First-principles data

Task: estimate the PBEsol ΔSCF on r2SCAN+rVV10 geometries result for a surface Zn atom (bonded to 3 O, and to N of the adsorbate; 1.6 Å below the adsorbate-free surface's top heavy atom) beside intact adsorbed In(NMe2)3 on bare, unpassivated amorphous InGaZnO4 (coverage 0.86 × 10¹⁴ cm⁻²) (remark: its lab check passed, but had no case like this; one small patch, and a learned potential made the glass).
Answer: Zn 2p3/2 binding energy shift relative to the substrate peak 0.25 eV

Q: What does r2SCAN ΔSCF on r2SCAN+rVV10 geometries give for a surface Zn atom (bonded to 2 O and 2 F; 1.2 Å below the surface's top heavy atom; one of 4 alike) of fluorinated wurtzite ZnO(10-10), with 11.9 F per nm² (remark: its lab check passed, but had no case like this; the surface is metastable, as it has a lower form)?
A: The Zn 2p3/2 binding energy shift relative to the substrate peak is 0.27 eV, the initial-state contribution to the Zn 2p3/2 core-level shift relative to the substrate peak is -0.48 eV and the final-state component of the Zn 2p3/2 CLS (referenced to the substrate line) is 0.75 eV.